a Ge dangling bond (backed by three Ge) near the interface of GeO2 on Ge(001), 0.9 Å into the Ge from interface 1, total charge 0, reaction: Ge-H → bare Ge + H in a nearby bond / r2SCAN (remark: one path at one site in one model; not checked against measurements) / forward barrier: 1.93 eV / reverse barrier: 0.75 eV / reaction energy (final less initial state): 1.18 eV
Si dangling bond back-bonded to three Si atoms near the HfSiO4/Si(001) interface, 0.6 Å into the Si from interface 1, the upper (001) face of Si against HfSiO4, total charge +1, reaction: Si-H + H on an anion → bare Si + H2 / HSE06 (remark: one path at one site in one model; the H2 is bound to the site; the reactants have a lower arrangement; this method missed its lab check) / forward barrier: 0.65 eV / reaction energy (final less initial state): 0.50 eV
Si dangling bond back-bonded to three Si atoms near the HfO2/Si(001) interface, 0.6 Å into the Si from interface 1, the upper (001) face of Si against HfO2, total charge 0, reaction: Si• + HCl → Si-Cl + H / HISS (remark: one path at one site in one model; the bonds that change differ from those named; the released atom ends up bonded, not free; not checked against measurements) / forward barrier: 0.12 eV / reverse barrier: 1.71 eV / reaction energy (final less initial state): -1.59 eV
O vacancy near the HfO2/SiO2/Si0.5Ge0.5(001) interface (Si0.5Ge0.5 strained to Si), 1.1 Å into the amorphous SiO2 from interface 1, the upper (001) face of Si0.5Ge0.5 against SiO2, total charge 0, reaction: Si-Si + H2O → Si-OH + H-Si / r2SCAN+rVV10 (remark: one path at one site in one model; may include a change elsewhere in the stack; not checked against measurements) / forward barrier: 0.49 eV / reverse barrier: 2.62 eV / reaction energy (final less initial state): -2.13 eV
O vacancy near the SiO2 interface on the polar faces of 4H-SiC (model 3), 5.6 Å into the amorphous SiO2 from interface 1, the Si face, (0001), of 4H-SiC against SiO2, total charge 0, reaction: Si-Si + H2 → Si-H + H-Si / r2SCAN+rVV10 (remark: one path at one site in one model; may include a change elsewhere in the stack; not checked against measurements) / forward barrier: 1.94 eV / reverse barrier: 3.30 eV / reaction energy (final less initial state): -1.35 eV
As dangling bond with one As, one Ga and one In back-bond near the Al2O3/As-terminated In0.5Ga0.5As(001) interface, 1.4 Å into the In0.5Ga0.5As from interface 2, the lower As-terminated (001) face of In0.5Ga0.5As against Al2O3, total charge 0, reaction: among the atoms of As-Cl + H2O, a step that breaks As-Cl, Al-O, Al-O and O-H and forms As-O, O-H, O-Al, Al-Cl and Al-O / HSE06 (remark: one path at one site in one model; a more direct path may be much lower; an end point may not be fully relaxed; more than one step, with one saddle converged; the path dips below its start; not checked against measurements) / forward barrier: 1.84 eV
a Ge dangling bond (backed by two Ge and one Si) near the interface of SiO2 on relaxed Si0.25Ge0.75(001), 0.5 Å into the Si0.25Ge0.75 from interface 2, total charge 0, reaction: Ge-H + HF → Ge-F + H2 / r2SCAN (remark: one path at one site in one model; not checked against measurements) / forward barrier: 1.58 eV
an N dangling bond (backed by three Ga) near the interface of SiO2 on the polar faces of GaN, 0.8 Å into the GaN from interface 2, the N face, (000-1), of GaN against SiO2, total charge 0, reaction: N-H + H′2 → N-H′ + HH′ / r2SCAN+rVV10 (remark: one path at one site in one model; not checked against measurements) / forward barrier: 2.10 eV / reverse barrier: 2.10 eV / reaction energy (final less initial state): 0.00 eV
regular hafnium–oxygen bond near the interface of HfO2 on GaAs(110), 1.8 Å into the amorphous HfO2 from interface 1, the upper (110) face of GaAs against HfO2, total charge 0, reaction: Hf-O + H2 → Hf-H + H-O / HSE06 (remark: one path at one site in one model; the reactants have a lower arrangement; not checked against measurements) / forward barrier: 1.03 eV
a Si dangling bond (backed by three O) near the interface of SiO2 on Si0.5Ge0.5(001) strained to Si, 3.6 Å into the amorphous SiO2 from interface 2, total charge 0, reaction: Si-F + H2O → Si-OH + HF / HSE06 (remark: one path at one site in one model; not checked against measurements) / forward barrier: 1.29 eV
an O vacancy near the interface of Al2SiO5 on GaN(0001), 2.4 Å into the amorphous Al2SiO5 from interface 1, the Ga face, (0001), of GaN against Al2SiO5, total charge +1, reaction: among the atoms of Si-H-Si, a step that breaks O-Al, O-Si, O-Al and Si-H and forms O-H, Al-O and Si-Si / HSE06 (remark: one path at one site in one model; a more direct path may be much lower; not checked against measurements) / forward barrier: 2.83 eV
a-Hf0.5Zr0.5O2/a-SiO2 interface with a nearby oxygen vacancy, 1.2 Å into the amorphous Hf0.5Zr0.5O2 from interface 1, total charge 0, reaction: the O vacancy + H2 → 2 H on its cations / HSE06 (remark: one path at one site in one model; may include a change elsewhere in the stack; the start differs between HSE06 and r2SCAN; not checked against measurements) / forward barrier: 0.47 eV / reaction energy (final less initial state): -1.50 eV
an O vacancy near the interface of SiO2 on Si(001), 0.1 Å into the Si from interface 1, total charge +1, reaction: Si-H-Si → Si-Si + H on a nearby anion / HISS (remark: one path at one site in one model; more than one step, with one saddle converged; not checked against measurements) / forward barrier: 1.61 eV
an O vacancy near the interface of amorphous Al2O3 on ZnO(11-20), 3.8 Å into the ZnO from interface 1, total charge 0, reaction: the O vacancy + H2 → 2 H on its cations / r2SCAN+rVV10 (remark: one path at one site in one model; not checked against measurements) / forward barrier: 0.25 eV / reverse barrier: 1.54 eV / reaction energy (final less initial state): -1.29 eV
near-interface trivalent silicon (two Si back bonds, one O back bond), Al2O3 on Si(001), 0.6 Å into the Si from interface 2, the lower (001) face of Si against Al2O3, total charge 0, reaction: Si-F + H2O → Si-OH + HF / r2SCAN+rVV10 (remark: one path at one site in one model; an end point may not be fully relaxed; not checked against measurements) / forward barrier: 1.94 eV
a-HfO2/a-SiO2 interface with a nearby oxygen vacancy, 0.6 Å into the amorphous HfO2 from interface 2, total charge 0, reaction: the O vacancy + H2 → 2 H on its cations / r2SCAN (remark: one path at one site in one model; not checked against measurements) / forward barrier: 0.37 eV / reverse barrier: 2.08 eV / reaction energy (final less initial state): -1.71 eV